formula & symmetry & system & theory & remark & result \\
\hline
trigonal Ga2Al2SiCO2 & P3m1, #156 & 1:1 superlattice & PBEsol & - & crystallographic density Dx 3.928 g/cm3; mean NN distance 1.979 angstrom; lattice parameter along the a axis 3.356 angstrom; lattice constant c 11.51 angstrom; average distance between C and its 4 nearest neighbours 1.963 angstrom; average distance between Si and its 4 nearest neighbours 2.435 angstrom \\
WS2 & - & 2D slab, parallel bilayer, S-on-S stacking & PBE+D3(BJ) & - & lattice parameter along the a axis 3.157 angstrom; mean NN distance 2.409 angstrom; thickness between the outermost atoms 9.823 angstrom; distance between the centres of the two layers 6.671 angstrom \\
monoclinic InGaSeS & P21, #4 & 2:2 superlattice & PBEsol & doubtful: the k-points may have missed a band edge, or a crossing of bands & conduction-band effective mass 0.26 m_e \\
GaS & - & 2D slab, 2L, θ = 180°, S-over-hollow registry & optB88-vdW & - & calculated energy band gap 1.81 eV \\
BP & - & 2D slab, two stacked monolayers, same orientation, boron over hollow sites & rev-vdW-DF2 & - & interlayer binding energy of the bilayer 0.296 J m-2 \\
tetragonal MnAlSi & P4/nmm, #129 & - & BLYP & - & net magnetic moment μ 0.53 Bohr magnetons per atom \\
hexagonal MnNiGe & P63/mmc, #194 & - & PBE & - & calculated energy band gap 0.00 eV \\
rhombohedral Li2TaNbO6 & R3, #146 & 2:2 superlattice & PBE & - & hole eff. mass (directional harmonic avg.) 3.022 m_e \\